First-principles data

compound & system & theory & remark & harmonic wavenumber of the band's lowest mode [cm-1] & harmonic wavenumber of the band's highest mode [cm-1] \\
\hline
clean (0001) face of α-phase Al$_2$O$_3$ & band of the torsion of CH3 bonded to Si (2 modes per cell) at the reacting site after the step SiMe3(NMe2) → SiMe3* + NMe2*, 1.4 nm² per periodic cell & r²SCAN+rVV10 & such values missed their lab check in r2SCAN+rVV10; the product may have lower forms & 314 & 320 \\
Si(001)-2×1 with adsorbed H on all spectator sites & band of the rock of GeH3 bonded to Ge (4 modes per cell) at the reacting site after the step Ge2H6(g) → GeH3* + GeH3* (at the two atoms of one dimer (bare Ge and bare Ge)), 2.4 nm² per periodic cell & r²SCAN+rVV10 & the product may have lower forms & 444 & 462 \\
bare (110)-oriented Mo & band of the in-plane vibration of H bonded to three Mo (mixed with the up-and-down vibration of H bonded to three Mo; 4 modes per cell) at the reacting site after the step H2 → H* + H* (H2 dissociates at a bond to H), 1.1 nm² per periodic cell & r²SCAN+rVV10 & such values missed their lab check in r2SCAN+rVV10; the product may have lower forms & 793 & 815 \\
(101) surface of α-cristobalite SiO$_2$ with 4.9 Q³ silanols/nm² & band of the umbrella of CH3 bonded to C (6 modes per cell) at the reacting site after the step O-H* + Mo(NtBu)2(NMe2)2 → O-Mo(NtBu)2(NMe2)* + HNMe2, 1.6 nm² per periodic cell & r²SCAN+rVV10 & such values missed their lab check in r2SCAN+rVV10; the product may have lower forms & 1368 & 1404 \\